Computed values

| Crystal | Symmetry | Case | Method | Remark | Work function φ [eV] |
|---|---|---|---|---|---|
| Sc4GaAlN2 | P-6m2 | (11-20) surface, 6.4 Å film | DFT-LDA | - | 3.00 |
| CuBa2O4 | I4/mmm | (001) surface, 6.4 Å thick film | mBEEF | - | 3.37 |
| Sr3Mg2Au3Sn | Amm2 | (010) surface, 6.7 Å film | N12 | - | 2.45 |
| MoScC2 | P63/mmc | (11-20) surface, 6.2 Å thick film | HSE | - | 3.67 |
| Sc4TiIr5 | P4/mmm | (110) surface, 8.7 Å film | HSE | - | 4.25 |
| Ga2AuMgBa | Imm2 | (010) surface, 11.4 Å thick film | HSE | - | 3.37 |
| SnGeTe2 | - | Sb substituting for Te (5-fold site) in a sheet, 1 in 18 | GGA-PBEsol | doubtful | 4.14 |
| scandium monogermanide | Pnma | (001) surface, 10.8 Å thick film | GGA-PBEsol | - | 3.77 |
| Sn2Ta | I4/mcm | (101) surface, 6.5 Å thick film | GGA-PBEsol | doubtful: the cells may differ in a second way, such as a distortion that only some of them made, so their differences needn't come from the stated change | 4.32 |
| Pb2U | Cmmm | (100) surface, 6.7 Å thick film | HSE | - | 3.77 |
| AlCu3La2 | P63/mmc | (10-10) surface, 9.6 Å thick film | r²SCAN | - | 2.27 |
| NiCoTa | I4mm | (100) surface, 4.7 Å thick film | r²SCAN | - | 4.21 |
| La2AgSi | - | (010) film, about 9 Å thick (on the ordered crystal's own axes), with Li for the outermost Ag | r²SCAN | - | 2.78 |
| WTi4 | P21/m | (001) surface, 13.8 Å thick film | r2SCAN+SOC | - | 3.30 |
| GaZn3La4 | R-3m | (11-20) surface, 5.2 Å thick film | HSE | - | 2.85 |
| ZrNb2C2 | Immm | (100) surface, 4.8 Å film | HSEsol | - | 3.52 |
| Co2Mo | Cmcm | (001) surface, 6.1 Å thick film | GGA-PBEsol | - | 4.97 |
| SnCu2Sc2 | Cmmm | (110) surface, 3.9 Å thick film | HSE | - | 3.40 |
| Ba3O2 | I41md | (110) surface, 5.5 Å thick film | GGA-PBEsol | - | 2.35 |
| Pt2FeTi | - | (100)-cut slab, ~8 Å thick ({110} of the parent tetragonal lattice), outermost Fe replaced by Ru | GGA-PBEsol | - | 4.80 |
| GeSbTe3 | - | S substituting for Te (next to 1 Ge and 2 Sb) in a sheet, 4.17% S | GGA-PBEsol | doubtful | 4.92 |
| SnHf3Se6Te2 | Cm | 2D sheet, 2-layer stack | BEEF-vdW | doubtful | 5.63 |
| CaSc4Zn5 | P4/mmm | (101) surface, 6.6 Å film | DFT-LDA | - | 3.50 |
| IrTe5 | C2/m | (010) surface, 6.1 Å film | MS1 | - | 4.81 |